TmZrNi8As4 (thulium zirconium nickel arsenide) (space group Cmmm), (3 1 1)-oriented surface; learned potential, on a structure that it relaxed and DFT didn't; E_ads(N) from an ML potential on its own relaxed geometry without DFT relaxation: -0.01 eV
TbPdIn intermetallic (space group P-62m); r2SCAN+rVV10 (remark: 4f moments left out); magnetic moment: 0.00 μB/atom
InSe3 (indium selenide) (space group P1); r2SCAN meta-GGA; ΔE_f: -0.38 eV/atom
barium aluminum borate difluoride (space group P-62c); r2SCAN meta-GGA; G-modulus: 43 GPa; Young's modulus E: 109 GPa
AlZr4N3 (aluminum zirconium nitride) (space group P6_3/mmc), (10-13)-oriented surface; r2SCAN+rVV10; surface formation energy: 2.34 J m⁻²
titanium(IV) selenide (space group Fd-3m), (1 0 0)-oriented surface; RPBE; H adsorption energy (RPBE): 0.02 eV
dolomite-type MgSn(BO3)2, (01-12)-oriented surface; r2SCAN+rVV10; surface formation energy: 1.31 J m⁻²
La2NiSb (lanthanum nickel antimonide) (space group Pnma); r2SCAN+rVV10 (remark: another defect is cheaper); lowest formation energy of an A_B + B_A antisite defect pair: 2.03 eV
NaCu2Al3 intermetallic (space group P6/mmm); r2SCAN meta-GGA; D_calc: 3.82 g/cm³; energy relative to competing phases: 117 meV per atom; cohesive energy of the solid: 3.34 eV/atom; density of states at the Fermi level: 0.38 per eV per atom
ErNbSi (erbium niobium silicide) (space group P4/nmm); r2SCAN meta-GGA; mean atomic volume: 20.3 Å^3/atom
Zr3Mn4Si4 (zirconium manganese silicide) (space group Immm), (1 2 1)-oriented surface; r2SCAN meta-GGA; work function: 4.21 eV
Ge1 K2 Te4 Zn1 (space group I-42m); r2SCAN+rVV10; ΔE_f: -0.72 eV/atom
2H-CuAlO2 (space group P63/mmc), (10-10) surface; PET-MAD, on structures that it relaxed and DFT didn't (remark: on (10−10), N next to Cu, H to O); energy barrier for dissociating gaseous NH3 on the surface from a machine learning force field (MLFF), with structures optimised by the same model: 1.26 eV; activation energy for NH3* dissociation (ML potential energies and geometries): 2.23 eV; E_TS for NH3 dissociation (relaxed and evaluated with an ML potential): 1.26 eV; dissociative adsorption energy of NH3 with fragments on neighboring sites, relaxed and evaluated with a machine-learned potential: 0.63 eV
Ca3BN3 (space group P4/mmm); r2SCAN+rVV10; G-modulus: 29 GPa; Young's modulus E: 79 GPa
C2 Hf4 Si1 (space group Cmcm); DFT (PBEsol); mean atomic volume: 15.1 Å^3/atom
DyTaN2 (dysprosium tantalum nitride) (space group Pnma), (0 1 0)-oriented surface; r2SCAN meta-GGA; surface formation energy: 2.18 J m⁻²
LuBi15Zr16O56 (space group R-3m); r2SCAN meta-GGA; ΔE_f: -2.63 eV/atom
ordered Mg0.8Zn0.2Se (space group Cmc2_1); r2SCAN+rVV10; D_calc: 3.66 g/cm³; energy relative to competing phases: 25 meV per atom; cohesive energy of the solid: 3.56 eV/atom
MgHf5N6 (magnesium hafnium nitride) (space group C2/m), dilute Lu solute; r2SCAN meta-GGA; enthalpy of solution of Lu: -2.41 eV; dissolution energy of lutetium at saturation: 0.11 eV; Lu-induced volume change per dopant atom: 5.2 Å3
TiNb4In intermetallic (space group Cm); r2SCAN meta-GGA; K_0: 146 GPa
Ca8 Fe8 La8 Mn7 O48 Zr1 (space group P1); HSE06 hybrid DFT; ΔE_f: -2.60 eV/atom
KHg(NO3)Br2 (space group P63/mmc); r2SCAN+rVV10; mean atomic volume: 22.8 Å^3/atom
Cd1 In1 Sb1 Te1 (space group Pmn2_1), (0 1 0)-oriented surface, against: water; r2SCAN+rVV10; semi-local DFT ionization potential (IP): 4.85 eV; electron affinity χ from a semilocal functional: 4.12 eV
Ba3Ti2O7 (barium titanium oxide) (space group Fmm2), (0 1 0)-oriented surface; r2SCAN meta-GGA; IP: 3.38 eV
ordered Mg0.5Cd0.5GeAs2 (space group I-4); HSEsol; calculated smallest direct band-gap energy E_g,dir: 1.12 eV; D_calc: 4.97 g/cm³; energy relative to competing phases: 5 meV per atom
ZrMoMn intermetallic (space group Imma); r2SCAN meta-GGA; mean formation energy of a set of vacancies: 3.17 eV
rubidium hexafluoroarsenate(V) (space group R-3); r2SCAN+rVV10; mean atomic volume: 14.3 Å^3/atom
Pd15P2 (palladium phosphide) (space group R-3), (10-11)-oriented surface; r2SCAN+rVV10; surface formation energy: 1.89 J m⁻²
Ga2 Si1 Te1 (space group I-42d), (1 1 0)-oriented surface; band alignment in G0W0 (on r2SCAN's bands); quasiparticle ionisation energy (IE) from G_0W_0: 5.52 eV; EA (G0W0): 3.96 eV
Ba3Nb4O12 (barium niobium oxide) (space group Im-3m), neutral oxygen monovacancy; r2SCAN meta-GGA; total magnetic moment change ΔM upon vacancy formation: 1.11 μ_B
Pb7HfSn8Te16 (space group C2/m), (20-1) surface; r2SCAN+rVV10; surface formation energy: 0.31 J m⁻²
WRh7 (space group C2/m); r2SCAN meta-GGA; ΔE_f: -0.11 eV/atom